Relaxed structures from a DFT study of interstitial Ta in SiC (P63mc); 4H polytype

They can include metastable forms, forms that only their symmetry keeps from distorting, and reference structures, such as a clean host or a free molecule. Many lattices were held, and may come from another functional.

A supercell with the defect (36 C, 36 Si and 1 Ta atoms, charge +3), relaxed in r2SCAN:
73
Lattice="9.228 0 0 4.614 7.9917 0 0 0 10.0714" pbc="T T T"
Si 9.233 5.33 0.006
Si 12.299 5.331 -0.001
Si 10.767 7.985 -0.001
C 4.721 2.725 1.782
C 7.608 2.697 1.842
C 10.715 2.659 1.838
C 6.14 5.239 1.843
C 7.66 7.948 1.837
Si 3.205 1.85 1.881
C 9.22 5.323 1.899
C 12.294 5.315 1.894
C 10.75 7.989 1.894
C 13.826 7.982 1.882
Si 9.048 1.825 2.382
Si 6.104 6.922 2.381
Si 6.131 1.761 2.52
Si 4.59 4.428 2.52
Si 7.691 4.44 2.522
Si 10.757 4.45 2.532
Si 9.231 7.091 2.532
Si 12.275 7.087 2.532
Ta 1.818 1.049 3.483
C 6.145 1.774 4.407
C 9.209 1.768 4.423
C 4.609 4.435 4.407
C 7.691 4.44 4.405
C 10.765 4.461 4.423
C 6.134 7.091 4.425
C 9.245 7.092 4.424
C 12.29 7.096 4.414
C 3.115 1.797 4.698
Si 7.672 2.678 5.039
Si 6.155 5.304 5.04
Si 6.159 0.001 5.053
Si 4.674 2.698 5.114
Si 3.082 5.334 5.053
Si 9.223 5.324 5.055
Si 13.772 7.951 5.114
Si 10.721 2.812 5.214
Si 7.795 7.878 5.214
C 6.158 0 6.927
C 7.705 2.662 6.91
C 3.08 5.332 6.926
C 6.159 5.341 6.91
C 9.232 5.329 6.928
C 4.641 2.679 6.968
C 10.756 2.684 7.016
C 7.703 7.972 7.016
C 13.84 7.99 6.953
Si 6.179 3.567 7.531
Si 1.53 0.883 7.568
Si 4.645 0.895 7.576
Si 7.684 0.892 7.562
Si 3.098 3.575 7.575
Si 9.206 3.575 7.582
Si 4.615 6.208 7.562
Si 7.699 6.184 7.582
Si 10.77 6.217 7.563
C 1.527 0.881 9.44
C 4.626 0.89 9.45
C 3.085 3.56 9.449
C 6.187 3.571 9.388
C 7.684 0.891 9.452
C 9.215 3.564 9.453
C 4.614 6.209 9.452
C 7.694 6.197 9.452
C 10.766 6.215 9.454
Si 4.673 2.697 9.964
Si 7.679 2.672 10.024
Si 10.751 2.668 9.996
Si 6.154 5.313 10.024
Si 7.686 7.975 9.996
Si 13.833 7.986 10.036

A supercell with the defect (128 C, 128 Si and 1 Ta atoms, charge +3), relaxed in r2SCAN:
257
Lattice="12.304 0 0 6.152 10.6556 0 0 0 20.1428" pbc="T T T"
C 4.735 2.734 1.774
C 10.676 2.707 1.837
C 13.791 2.661 1.823
C 7.682 7.891 1.836
C 9.199 10.613 1.823
C 6.135 0.001 1.885
C 9.218 -0.001 1.884
Si 3.215 1.857 1.87
C 7.681 2.665 1.875
C 3.069 5.313 1.885
C 6.149 5.319 1.875
C 9.218 5.322 1.874
C 12.297 5.321 1.885
C 4.609 7.984 1.884
C 10.757 7.989 1.885
C 13.836 7.988 1.886
C 18.443 10.648 1.873
Si 12.123 1.831 2.376
Si 7.646 9.583 2.376
Si 6.17 1.773 2.512
Si 9.185 1.771 2.513
Si 7.685 4.437 2.516
Si 4.62 4.457 2.512
Si 10.747 4.468 2.515
Si 13.834 4.459 2.523
Si 6.126 7.069 2.513
Si 9.243 7.073 2.515
Si 12.304 7.104 2.519
Si 15.37 7.101 2.519
Si 16.887 9.75 2.524
Si 10.778 9.752 2.523
Si 13.834 9.761 2.519
Ta 1.834 1.058 3.484
C 6.144 1.778 4.412
C 9.229 1.777 4.407
C 12.289 1.77 4.426
C 4.611 4.433 4.412
C 7.69 4.44 4.41
C 10.765 4.446 4.408
C 13.839 4.469 4.425
C 6.153 7.105 4.407
C 9.232 7.1 4.408
C 12.308 7.107 4.413
C 15.382 7.105 4.413
C 7.677 9.757 4.427
C 10.789 9.751 4.426
C 13.844 9.769 4.413
C 16.903 9.759 4.415
C 3.114 1.798 4.719
Si 9.221 5.324 5.049
Si 13.845 7.994 5.05
Si 6.173 0.002 5.056
Si 9.216 0.002 5.051
Si 4.681 2.703 5.132
Si 7.691 2.672 5.051
Si 10.735 2.688 5.052
Si 3.088 5.346 5.057
Si 6.159 5.325 5.051
Si 12.286 5.35 5.057
Si 4.609 7.981 5.051
Si 7.695 7.953 5.052
Si 10.776 7.965 5.057
Si 18.384 10.614 5.123
Si 13.794 2.82 5.229
Si 9.338 10.536 5.229
C 6.155 0.003 6.934
C 9.231 0.003 6.929
C 7.694 2.666 6.931
C 10.774 2.667 6.928
C 3.08 5.329 6.934
C 6.155 5.33 6.931
C 9.23 5.329 6.928
C 12.302 5.331 6.935
C 4.618 7.993 6.929
C 7.696 7.997 6.928
C 10.768 7.988 6.935
C 13.844 7.993 6.928
C 0.001 0.001 6.963
C 4.641 2.68 6.989
C 13.829 2.687 7.031
C 9.241 10.633 7.032
Si 1.532 0.884 7.613
Si 4.643 0.897 7.615
Si 7.695 0.89 7.574
Si 10.755 0.893 7.584
Si 3.099 3.573 7.615
Si 6.174 3.564 7.601
Si 9.226 3.554 7.571
Si 12.276 3.576 7.617
Si 4.618 6.218 7.574
Si 7.691 6.212 7.571
Si 10.765 6.215 7.576
Si 13.843 6.221 7.574
Si 9.235 8.843 7.617
Si 6.151 8.867 7.584
Si 12.309 8.878 7.574
Si 15.38 8.88 7.569
C 1.537 0.887 9.478
C 4.619 0.889 9.481
C 7.69 0.888 9.457
C 10.764 0.89 9.461
C 3.08 3.555 9.481
C 6.161 3.557 9.474
C 9.229 3.551 9.454
C 12.295 3.557 9.482
C 4.615 6.215 9.457
C 7.69 6.216 9.454
C 10.766 6.215 9.458
C 13.841 6.215 9.457
C 6.153 8.876 9.461
C 9.228 8.868 9.482
C 12.303 8.879 9.457
C 15.38 8.879 9.452
Si 4.623 2.669 10.101
Si 7.695 2.664 10.09
Si 10.76 2.665 10.096
Si 13.841 2.669 10.099
Si 6.155 5.332 10.09
Si 9.229 5.328 10.084
Si 12.303 5.335 10.095
Si 15.381 5.335 10.093
Si 7.688 7.986 10.096
Si 10.772 7.987 10.094
Si 13.844 7.992 10.083
Si 16.916 7.991 10.085
Si 9.232 10.652 10.099
Si 12.311 10.653 10.093
Si 15.379 10.654 10.085
Si 18.452 10.653 10.093
C -0.001 -0.001 11.968
C 3.078 0 11.972
C 9.229 -0.001 11.964
C 1.539 2.666 11.972
C 4.617 2.666 11.973
C 7.694 2.663 11.967
C 10.765 2.664 11.97
C 6.153 5.331 11.967
C 9.229 5.328 11.962
C 12.305 5.332 11.97
C 15.381 5.332 11.969
C 4.614 7.993 11.964
C 7.689 7.991 11.97
C 10.77 7.991 11.97
C 13.844 7.993 11.963
C 12.308 10.654 11.969
Si 3.079 1.778 12.596
Si 6.157 1.776 12.595
Si 9.23 1.774 12.594
Si 12.304 1.777 12.595
Si 4.616 4.444 12.595
Si 7.692 4.441 12.592
Si 10.767 4.442 12.594
Si 13.844 4.444 12.596
Si 6.151 7.107 12.594
Si 9.23 7.104 12.594
Si 12.309 7.107 12.597
Si 15.381 7.108 12.595
Si 7.691 9.768 12.595
Si 10.771 9.767 12.596
Si 13.846 9.767 12.595
Si 16.917 9.767 12.593
C 3.079 1.778 14.484
C 6.156 1.776 14.482
C 9.232 1.774 14.481
C 12.306 1.777 14.483
C 4.616 4.444 14.482
C 7.693 4.442 14.481
C 10.769 4.442 14.483
C 13.844 4.444 14.484
C 6.152 7.109 14.481
C 9.231 7.106 14.483
C 12.309 7.107 14.485
C 15.382 7.108 14.485
C 7.691 9.769 14.483
C 10.77 9.769 14.484
C 13.846 9.768 14.485
C 16.918 9.768 14.483
Si 3.078 0 15.092
Si 6.156 -0.001 15.096
Si 9.229 -0.001 15.1
Si 12.302 -0.001 15.093
Si 1.538 2.666 15.092
Si 4.617 2.666 15.091
Si 7.694 2.662 15.09
Si 10.766 2.664 15.094
Si 6.153 5.333 15.09
Si 9.23 5.329 15.095
Si 12.305 5.332 15.097
Si 15.381 5.332 15.096
Si 4.614 7.993 15.1
Si 7.69 7.992 15.094
Si 10.77 7.991 15.097
Si 13.844 7.993 15.103
C 4.618 2.667 16.983
C 7.695 2.66 16.975
C 10.763 2.663 16.985
C 13.84 2.666 16.983
C 6.151 5.334 16.975
C 9.23 5.329 16.984
C 12.304 5.332 16.987
C 15.379 5.332 16.986
C 7.688 7.99 16.985
C 10.769 7.989 16.987
C 13.842 7.992 16.995
C 16.915 7.991 16.992
C 9.228 10.653 16.983
C 12.307 10.652 16.986
C 15.378 10.653 16.992
C 18.45 10.652 16.984
Si 1.531 0.884 17.579
Si 4.619 0.885 17.585
Si 7.689 0.887 17.608
Si 10.76 0.886 17.601
Si 3.076 3.557 17.585
Si 6.167 3.56 17.576
Si 9.222 3.554 17.595
Si 12.296 3.558 17.589
Si 4.613 6.215 17.608
Si 7.689 6.21 17.595
Si 10.765 6.215 17.609
Si 13.84 6.217 17.612
Si 6.147 8.875 17.6
Si 9.23 8.869 17.589
Si 12.304 8.877 17.612
Si 15.377 8.878 17.615
C 1.522 0.879 19.481
C 4.617 0.887 19.49
C 7.684 0.886 19.513
C 10.756 0.887 19.509
C 3.077 3.555 19.49
C 6.187 3.571 19.46
C 9.215 3.556 19.493
C 12.287 3.558 19.489
C 4.61 6.211 19.513
C 7.688 6.202 19.493
C 10.762 6.213 19.514
C 13.838 6.213 19.515
C 6.147 8.87 19.509
C 9.226 8.861 19.489
C 12.299 8.877 19.515
C 15.375 8.876 19.517
Si 4.671 2.697 20.014
Si 13.822 2.666 20.039
Si 9.22 10.637 20.039
Si 7.692 2.663 20.116
Si 10.74 2.674 20.075
Si 6.152 5.329 20.116
Si 9.225 5.326 20.119
Si 12.3 5.331 20.124
Si 15.375 5.331 20.123
Si 7.687 7.964 20.075
Si 10.767 7.986 20.124
Si 13.838 7.989 20.132
Si 16.909 7.985 20.128
Si 12.304 10.65 20.123
Si 18.443 10.648 20.085
Si 15.37 10.65 20.128

A supercell with the defect (36 C, 36 Si and 1 Ta atoms, charge +3), relaxed in HSE06 with r2SCAN's correction to the forces for the k-mesh:
73
Lattice="9.2062 0 0 4.6031 7.9728 0 0 0 10.0483" pbc="T T T"
Si 9.208 5.316 0.008
Si 12.266 5.317 0.001
Si 10.738 7.964 0.001
C 10.689 2.65 1.839
C 4.71 2.719 1.775
C 7.586 2.691 1.837
C 6.124 5.223 1.838
C 7.639 7.931 1.839
Si 3.201 1.849 1.887
C 9.198 5.31 1.896
C 12.264 5.302 1.891
C 10.724 7.969 1.891
C 13.798 7.966 1.885
Si 9.026 1.827 2.381
Si 6.094 6.903 2.38
Si 6.118 1.758 2.514
Si 4.581 4.42 2.514
Si 7.675 4.432 2.517
Si 10.733 4.44 2.527
Si 9.21 7.076 2.527
Si 12.249 7.073 2.528
Ta 1.814 1.047 3.475
C 6.137 1.776 4.397
C 9.193 1.769 4.409
C 4.604 4.431 4.397
C 7.679 4.436 4.395
C 10.745 4.456 4.414
C 6.124 7.081 4.41
C 9.228 7.081 4.414
C 12.266 7.085 4.405
C 3.117 1.8 4.675
Si 6.146 0.004 5.042
Si 7.657 2.674 5.027
Si 3.076 5.324 5.042
Si 6.142 5.297 5.027
Si 9.203 5.315 5.043
Si 4.668 2.696 5.104
Si 13.741 7.935 5.101
Si 10.694 2.807 5.2
Si 7.776 7.861 5.201
C -0.001 -0.001 6.938
C 6.144 0.001 6.912
C 7.688 2.655 6.894
C 3.073 5.319 6.912
C 6.145 5.33 6.894
C 9.21 5.317 6.913
C 4.629 2.672 6.954
C 10.731 2.678 7.001
C 7.685 7.954 7.001
Si 7.664 0.888 7.546
Si 6.164 3.557 7.512
Si 4.602 6.191 7.546
Si 10.742 6.201 7.547
Si 1.524 0.879 7.552
Si 4.631 0.89 7.56
Si 3.087 3.564 7.56
Si 9.181 3.564 7.566
Si 7.678 6.167 7.566
C 1.518 0.875 9.422
C 4.607 0.883 9.432
C 7.66 0.884 9.432
C 3.071 3.545 9.431
C 6.167 3.559 9.364
C 9.186 3.551 9.433
C 4.597 6.19 9.432
C 7.669 6.177 9.433
C 10.733 6.195 9.434
Si 4.66 2.69 9.937
Si 7.656 2.664 10.001
Si 10.72 2.661 9.974
Si 6.135 5.298 10.001
Si 7.664 7.952 9.975
Si 13.797 7.966 10.018

A supercell with the defect (36 C, 36 Si and 1 Ta atoms, charge +3), relaxed in PBEsol with r2SCAN's correction to the forces for the k-mesh:
73
Lattice="9.2371 0 0 4.6185 7.9995 0 0 0 10.0796" pbc="T T T"
Si 9.24 5.334 0.008
Si 12.307 5.334 0.001
Si 10.774 7.991 0.001
Si 3.206 1.85 1.846
C 4.728 2.729 1.785
C 7.608 2.702 1.842
C 6.144 5.236 1.843
C 10.722 2.651 1.855
C 9.227 5.327 1.902
C 12.303 5.317 1.896
C 7.657 7.957 1.854
C 10.757 7.995 1.897
C 13.839 7.989 1.89
Si 9.049 1.826 2.391
Si 6.105 6.924 2.39
Si 6.136 1.763 2.525
Si 4.594 4.432 2.525
Si 7.701 4.447 2.526
Si 10.768 4.452 2.536
Si 9.238 7.1 2.536
Si 12.286 7.094 2.536
Ta 1.816 1.048 3.485
C 6.158 1.781 4.412
C 9.225 1.774 4.421
C 4.619 4.447 4.412
C 7.706 4.451 4.41
C 10.782 4.475 4.427
C 6.143 7.107 4.424
C 9.263 7.104 4.427
C 12.308 7.11 4.418
C 3.13 1.808 4.686
Si 7.684 2.683 5.043
Si 6.163 5.316 5.044
Si 6.169 0.005 5.059
Si 4.685 2.707 5.121
Si 3.087 5.344 5.059
Si 9.235 5.333 5.061
Si 13.788 7.963 5.119
Si 10.731 2.818 5.212
Si 7.804 7.887 5.213
C 6.166 0.001 6.934
C 7.717 2.664 6.916
C 3.084 5.338 6.934
C 9.242 5.335 6.936
C 6.166 5.351 6.916
C 0 0 6.961
C 4.646 2.682 6.977
C 10.77 2.686 7.022
C 7.712 7.983 7.023
Si 6.187 3.571 7.534
Si 1.53 0.882 7.575
Si 4.649 0.894 7.583
Si 7.69 0.891 7.57
Si 3.1 3.577 7.583
Si 9.214 3.576 7.59
Si 4.618 6.213 7.57
Si 7.705 6.189 7.59
Si 10.779 6.222 7.571
C 6.191 3.572 9.392
C 1.521 0.877 9.451
C 4.624 0.886 9.461
C 7.685 0.887 9.462
C 3.082 3.559 9.46
C 9.22 3.562 9.464
C 4.612 6.21 9.462
C 7.696 6.2 9.463
C 10.77 6.216 9.464
Si 4.677 2.699 9.97
Si 7.684 2.673 10.032
Si 10.761 2.667 10.01
Si 6.157 5.317 10.032
Si 7.69 7.984 10.01
Si 13.843 7.992 10.049
